DFT results

With r²SCAN+rVV10//rev-vdW-DF2, we obtain for the surface reaction MoO₂Br₂_ads → MoO₂Br_ads + Br_ads on Mo(110) with 7.1 × 10¹⁴ cm⁻² of preadsorbed NH (1.12 nm² surface supercell) (remark: the same calculation in rev-vdW-DF2 missed its lab check on clean surfaces' barriers; the layer has a lower arrangement that the search missed; the layer rearranges into a higher form than its reference, and a lower one may exist; the search may have missed a lower arrangement of the layer) a transition-state energy referenced to the vapor-phase reactant of -4.77 eV and a coverage-induced shift of the transition-state energy from its clean-surface value, both relative to the gas phase of 0.98 eV.
With RPBE//rev-vdW-DF2, we obtain for the reaction Ru(C6H6)(chd)* → Ru(cyclo[CH2CHCHCHCHCH])(C6H6)* + H* on Ru(0001) (chd: 1,3-cyclohexadiene) a transition-state energy referenced to the vapor-phase reactant of 1.16 eV.
With RPBE//rev-vdW-DF2, we obtain for the splitting of surface-bound SiCl₄ into surface-bound SiCl₃ and one chlorine adatom on the silicon/titanium-terminated (131) face of C54 TiSi₂ (a-axis shortest, c-axis longest) a transition-state energy referenced to the vapor-phase reactant of 0.38 eV.
With rev-vdW-DF2, we obtain for the surface reaction HCN_ads → CH_ads + N_ads on Rh(111) with 2.0 × 10¹⁴ cm⁻² of preadsorbed CN (1.01 nm² surface supercell) (remark: this method missed its lab check on clean surfaces' barriers; any barrier to entering the layer is left out) a transition-state energy referenced to the vapor-phase reactant of -0.62 eV.
Calculations on the dissociation of adsorbed AlH(CH₃)₂ into adsorbed AlH(CH₃) and CH₃ on mixed Al/Sc-terminated Al₃Sc(111) precovered with 16.4 aluminum atoms per nm² (1.16 nm² surface supercell) with RPBE//rev-vdW-DF2 (remark: the surface itself rearranges; counts from the reactant's rearranged layer) yield a transition-state energy referenced to the vapor-phase reactant of -0.48 eV and a coverage-induced shift of the transition-state energy from its clean-surface value, both relative to the gas phase of -0.03 eV.
Calculations on the reaction AlHCl2* → AlHCl* + Cl* on Co(0001) with RPBE//rev-vdW-DF2 (remark: the path may not begin at the reactant's pose; the top lies below the separated reactants or products) yield a transition-state energy referenced to the vapor-phase reactant of -0.59 eV.
Calculations on surface decomposition of SiI₂* to SiI* + I* on the Si termination of tetragonal-phase WSi₂(112) with RPBE//rev-vdW-DF2 (remark: the saddle is mainly another motion than the bond's breaking) yield a transition-state energy referenced to the vapor-phase reactant of -1.46 eV.
Calculations on the elementary step C₂H₆* → 2CH₃* on HfN(100) (Hf/N-terminated) with RPBE//rev-vdW-DF2 (remark: the program warned about an electronic state) yield a transition-state energy referenced to the vapor-phase reactant of 2.69 eV.
Calculations on the dissociation of adsorbed AlFI₂ into adsorbed AlI₂ and F on the Al/Ni-terminated NiAl(110) surface with optB88-vdW//rev-vdW-DF2 (remark: the same calculation in rev-vdW-DF2 missed its lab check) yield a transition-state energy referenced to the vapor-phase reactant of -1.39 eV.
With r²SCAN+rVV10//rev-vdW-DF2, we obtain for the reaction O2* → 2 O* on Ir(111) precovered with 1.9 (MeCp) per nm² (1.61 nm² surface supercell) (remark: the same calculation in rev-vdW-DF2 missed its lab check on clean surfaces' barriers; any barrier to entering the layer is left out) a transition-state energy referenced to the vapor-phase reactant of -1.54 eV.
Calculations on Cl loss from SiCl₃N(C(CH₃)(NCH₃))(CH₃)* to give SiCl₂N(C(CH₃)(NCH₃))(CH₃)* + Cl* on the Ni/Si-terminated (111) facet of NiSi with optB88-vdW//rev-vdW-DF2 (remark: the same calculation in rev-vdW-DF2 missed its lab check) yield a transition-state energy referenced to the vapor-phase reactant of -0.55 eV.
Calculations on the AlH₂Br* → AlH₂* + Br* step on the Al-terminated γ-TiAl(110) slab with r²SCAN+rVV10//rev-vdW-DF2 (remark: the same calculation in rev-vdW-DF2 missed its lab check; the slab's lower magnetic state isn't used) yield a transition-state energy referenced to the vapor-phase reactant of -1.87 eV.